Simulation summary

Task: estimate the GGA-PBEsol result for Zn5STe4 [Imm2] (remark: doubtful).
Answer: low-frequency dielectric constant 11

Task: estimate the GGA-PBEsol result for YSi2TaO8 [I-4].
Answer: E_f -3.0 eV per atom

Q: What does GGA-PBEsol give for Bi2Se3 [R-3c, No. 167]?
A: The lowest Γ-point phonon frequency excluding acoustic modes (imaginary reported as negative) is 28.77 cm-1, the directionally averaged lattice thermal conductivity κ_L at 300 K is 0.816 W m⁻¹ K⁻¹, the lattice thermal conductivity perpendicular to the c axis at 300 K is 0.793 W m⁻¹ K⁻¹, the κ_L,c(300 K) is 0.861 W m⁻¹ K⁻¹ and the lattice thermal conductivity (κ_xx + κ_yy + κ_zz)/3 at 300 K with one isotope per element is 0.817 W m⁻¹ K⁻¹.
In the lab, Bi2Se3 (R-3m) shows a thermal conductivity of 2.5 W/(m K) (in the basal plane, 300 K) and a thermal conductivity of 2.4 W/(m K) (298 K). In the lab, Bi2Se3 (tetradymite, R-3m) shows a thermal conductivity of 2.4 W/(m K) (300 K).

Task: estimate the PET-OMAD-S (machine-learned potential) result for In3AlP3As [R3m].
Answer: directionally averaged lattice thermal conductivity κ_L at 300 K 20.13 W m⁻¹ K⁻¹, lattice thermal conductivity perpendicular to the c axis at 300 K 19.12 W m⁻¹ K⁻¹, κ_L,c(300 K) 22.14 W m⁻¹ K⁻¹ and lattice thermal conductivity (κ_xx + κ_yy + κ_zz)/3 at 300 K with one isotope per element 20.18 W m⁻¹ K⁻¹

Task: estimate the GGA-PBEsol result for LaNbAl4 [F-43m] (on the lattice of ScNbAl4).
Answer: lowest Γ-point phonon frequency excluding acoustic modes (imaginary reported as negative) 126.7 cm-1

Q: What does GGA-PBEsol give for ordered Mg0.375Hg0.125Zn0.5Se [P3m1, No. 156]?
A: The elastic constant C13 is 36.96 GPa, the elastic constant C33 is 97.85 GPa, the elastic constant C44 is 15.38 GPa, the Poisson's ratio (Hill) is 0.345, the polycrystalline longitudinal sound velocity is 4.029 km s⁻¹ and the isotropic aggregate V_S is 1.958 km s⁻¹.

Q: What does GGA-PBEsol give for Al6ScY2 [P6/mmm, No. 191]?
A: The near-Fermi-level density of states (DOS, window half-width ≈ 0.2 eV) is 0.363 states/eV per atom, the Hill shear modulus is 63.53 GPa, the Young's modulus (Voigt–Reuss–Hill average) is 151.4 GPa, the elastic constant C11 is 179.9 GPa, the elastic constant C12 is 44.45 GPa and the elastic constant C13 is 50.38 GPa.

Task: estimate the r²SCAN result for CuMgO2 [Cmme, No. 67].
Answer: V/N 9 Å³/atom

Task: estimate the vdW-DF3-opt1 result for InAu2Sb [Pm] (-1.5% uniaxial strain along [010]).
Answer: near-Fermi-level density of states (DOS, window half-width ≈ 0.2 eV) 0.400 states/eV per atom and average v_F 8.923 10⁵ m/s

Task: estimate the LAK result for GaO [Imm2] (-0.5% uniaxial strain along [010]).
Answer: calculated VBM–CBM gap 2.1 eV

Task: estimate the optB86b-vdW result for Nb2P4WZr [Pmm2, No. 25] (in the TaNb2WP4 lattice).
Answer: near-Fermi-level density of states (DOS, window half-width ≈ 0.2 eV) 0.349 states/eV per atom

Q: What does GGA-PBEsol give for CdSbP [C2] (remark: doubtful: the gap is so narrow that the bands may be inverted)?
A: The directionally averaged hole effective mass (harmonic mean) is 0.177 m₀.

Q: What does HISS give for ordered Ba0.75Sr0.25GaSi [P-6m2, No. 187] (uniaxial [0001] strain of -0.75%)?
A: The near-Fermi-level density of states (DOS, window half-width ≈ 0.4 eV) is 0.339 states/eV per atom, the strain-induced change in total energy is 0.438 meV atom⁻¹ and the tension-positive uniaxial stress is -0.646 GPa.

Task: estimate the rSCAN result for GaInSe2Te2Zn [C2, No. 5].
Answer: directionally averaged hole effective mass (harmonic mean) 0.243 m₀

Q: What does r2SCAN0 give for InAlSe3 [C2/m]?
A: The calculated smallest valence-to-conduction band gap at the same k-point is 2.587 eV.

Task: estimate the vdW-DF-cx result for NbO4Sr2 [I4/mmm, No. 139] (remark: without LO-TO splitting).
Answer: highest phonon wavenumber at q = 0 (without LO–TO splitting) 652 cm-1

Task: estimate the r²SCAN result for Ba2MgO3 [P-3m1].
Answer: directionally averaged hole effective mass (harmonic mean) 1.050 m₀

Q: What does HSE give for Al4Cu3Ru [P4/mmm, No. 123]?
A: The E_f is -0.4 eV per atom.

Task: estimate the GGA-PBEsol result for Zr4Fe2Pt2Bi3Sb [C2].
Answer: directionally averaged hole effective mass (harmonic mean) 1.165 m₀, Hill shear modulus 60.10 GPa, Young's modulus (Voigt–Reuss–Hill average) 157.2 GPa, Poisson's ratio (Hill) 0.308 and polycrystalline longitudinal sound velocity 4.471 km s⁻¹

Task: estimate the r²SCAN result for AlFe2Pd2 [R-3m, No. 166].
Answer: V/N 14 Å³/atom

Task: estimate the r²SCAN result for B4Rh2Ta [Immm, No. 71] (uniaxial [001] strain of -1.5%).
Answer: lowest Γ-point phonon frequency excluding acoustic modes (imaginary reported as negative) 107.7 cm-1

Q: What does MS0 give for ordered Sn0.25Ge0.75 [R-3m, No. 166]?
A: The near-Fermi-level density of states (DOS, window half-width ≈ 0.2 eV) is 0.032 states/eV per atom.

Q: What does PBEsol+D3(BJ) give for ordered GaP0.75As0.25 [P3m1, No. 156] (remark: without LO-TO splitting)?
A: The highest phonon wavenumber at q = 0 (without LO–TO splitting) is 386 cm-1.

Q: What does r2SCAN+SOC give for Ag7Ir [Fm-3m, No. 225]?
A: The V/N is 17 Å³/atom.